Task: estimate the r2SCAN result for the (001) surface of Fe2Pd5 (C2/c) (3.5 Å film).
Answer: net magnetic moment 1.2 μB per atom